First-principles data

NbWS$_4$ [Cm]
functional: optB88-vdW
DOS within ~0.2 eV of E$_F$: 0.462 states/eV per atom

Mg$_7$Li [P$\bar{6}$m2], -1.5% biaxial (0001) strain at constant perpendicular cell length
functional: PBEsol
DOS within ~0.2 eV of E$_F$: 0.385 states/eV per atom
energy relative to the unstrained structure: 3.479 meV atom⁻¹
average of the two in-plane principal stresses (tension taken as positive): -1.442 GPa

TaWIr$_2$ [P4/mmm]
functional: optB88-vdW
DOS within ~0.2 eV of E$_F$: 0.651 states/eV per atom
average electron speed at the Fermi level: 6.089 10⁵ m/s

Cd3SeTe2 [C222]
functional: PBE
DOS within ~0.2 eV of E$_F$: 0.010 states/eV per atom

Ag2I3 [R-3c], at 1.5 GPa
functional: r2SCAN
DOS within ~0.2 eV of E$_F$: 1.010 states/eV per atom

TiSnTaS$_6$, 2D sheet, biaxially strained in plane by +2.4%
functional: PBEsol
DOS within ~0.2 eV of E$_F$: 0.196 states/eV per atom
energy relative to the unstrained structure: 10.21 meV atom⁻¹
avg. in-plane σ$_{2D}$ (tension > 0): 1.882 N/m

Ta$_2$CrN$_3$ [P$\bar{6}$m2], P = 4 GPa
functional: LDA
DOS within ~0.2 eV of E$_F$: 0.453 states/eV per atom

IrCu [P4/mmm]
functional: PBE
DOS within ~0.2 eV of E$_F$: 1.588 states/eV per atom
average electron speed at the Fermi level: 3.282 10⁵ m/s
VRH shear modulus G: 71.64 GPa
polycrystalline Young's modulus (Hill): 194.5 GPa
C$_{11}$: 352.8 GPa
C$_{12}$: 186.5 GPa

Ag$_2$Cu$_3$NiSn$_2$ [Pm], -4.5% uniaxial deformation along [010]
functional: PBE
DOS within ~0.2 eV of E$_F$: 0.391 states/eV per atom
energy relative to the unstrained structure: 7.574 meV atom⁻¹
σ$_{uniaxial}$ (tensile > 0): -3.444 GPa

NiAs-type MoN [P63/mmc]
functional: r2SCAN
DOS within ~0.2 eV of E$_F$: 0.447 states/eV per atom
average electron speed at the Fermi level: 7.370 10⁵ m/s

1T-RhTe$_2$ [P$\bar{3}$m1], -1.2% isotropic strain within the (0001) plane
functional: PBE+rVV10L
DOS within ~0.2 eV of E$_F$: 0.538 states/eV per atom
average electron speed at the Fermi level: 6.305 10⁵ m/s
energy relative to the unstrained structure: 2.802 meV atom⁻¹
average of the two in-plane principal stresses (tension taken as positive): -1.581 GPa

Y$_2$PTe$_2$Se [P$\bar{3}$m1]
functional: PBEsol
DOS within ~0.2 eV of E$_F$: 1.167 states/eV per atom

Cd$_3$Zn$_3$Ga$_2$ [Amm2]
functional: PBE
remark: doubtful
DOS within ~0.2 eV of E$_F$: 0.280 states/eV per atom

Pt$_2$GaSb [Pmn2$_1$]
functional: TPSS
DOS within ~0.2 eV of E$_F$: 0.254 states/eV per atom

CsCl-type CoSi
functional: PBEsol
DOS within ~0.2 eV of E$_F$: 0.880 states/eV per atom
spin polarization P close to the Fermi level: -54.91 %
max. atomic spin moment m$_s$: 0.506 Bohr magnetons
ΔE (vs. P213 phase): 208.4 meV atom⁻¹

Co$_2$IrPd$_2$Si$_5$ [P4mm]
functional: PBEsol
DOS within ~0.2 eV of E$_F$: 0.576 states/eV per atom

SnGe7Si2 [R3m], +1.5% biaxial strain in the (0001) plane
functional: GFN1-xTB (tight binding)
DOS within ~0.2 eV of E$_F$: 0.060 states/eV per atom
energy relative to the unstrained structure: 4.180 meV atom⁻¹
average of the two in-plane principal stresses (tension taken as positive): 1.775 GPa

hcp Ru [P63/mmc]
functional: PBEsol
DOS within ~0.2 eV of E$_F$: 0.769 states/eV per atom
average electron speed at the Fermi level: 6.945 10⁵ m/s

Si$_3$C$_2$ [R3m]
functional: LDA
DOS within ~0.2 eV of E$_F$: 0.166 states/eV per atom

Hf$_3$Nb$_3$C$_4$ [P3m1], P = 7.5 GPa
functional: optB88-vdW
DOS within ~0.2 eV of E$_F$: 0.497 states/eV per atom

CuGaSi [P4/nmm], -1.5% biaxial strain in the (001) plane
functional: LDA
DOS within ~0.2 eV of E$_F$: 0.270 states/eV per atom
average of the two in-plane principal stresses (tension taken as positive): -1.076 GPa

Al$_4$NPSb$_2$ [R3m], P = 2 GPa
functional: revTPSS
DOS within ~0.2 eV of E$_F$: 0.152 states/eV per atom

ZrReS$_4$ [P$\bar{6}$m2], using the MoReS$_4$ cell parameters
functional: PBEsol+D3(BJ)-ATM
DOS within ~0.2 eV of E$_F$: 0.745 states/eV per atom

WNi [P4/mmm], +1.6% biaxial strain in the (001) plane
functional: LDA+SOC
DOS within ~0.2 eV of E$_F$: 0.868 states/eV per atom
average electron speed at the Fermi level: 4.006 10⁵ m/s

infinite-layer CaCuO$_2$
functional: MS2
DOS within ~0.2 eV of E$_F$: 0.172 states/eV per atom
average electron speed at the Fermi level: 6.906 10⁵ m/s

TaC [P$\bar{6}$2m]
functional: PBEsol
DOS within ~0.2 eV of E$_F$: 0.595 states/eV per atom

Pb$_2$ZrNbO$_6$ [P4mm]
functional: PBE
DOS within ~0.2 eV of E$_F$: 0.271 states/eV per atom

VSnTe$_4$ [P2/m]
functional: LDA (VWN)
DOS within ~0.2 eV of E$_F$: 0.645 states/eV per atom
max. atomic spin moment m$_s$: 0.000 Bohr magnetons

NiAg$_2$Cu$_4$ [I4mm]
functional: revTPSS
DOS within ~0.2 eV of E$_F$: 0.355 states/eV per atom

HfAg3C [Pm-3m]
functional: LDA
DOS within ~0.2 eV of E$_F$: 0.933 states/eV per atom
VRH shear modulus G: 26.18 GPa
polycrystalline Young's modulus (Hill): 74.49 GPa
C$_{11}$: 191.7 GPa
C$_{12}$: 144.7 GPa
C$_{44}$: 28.12 GPa

Mn$_2$Fe$_4$CdSn [R$\bar{3}$m]
functional: PBEsol
DOS within ~0.2 eV of E$_F$: 1.207 states/eV per atom
spin polarization P close to the Fermi level: -42.40 %
max. atomic spin moment m$_s$: 2.675 Bohr magnetons

SiGe [P6$_3$/mmc]
functional: PBE
remark: doubtful
DOS within ~0.2 eV of E$_F$: 0.353 states/eV per atom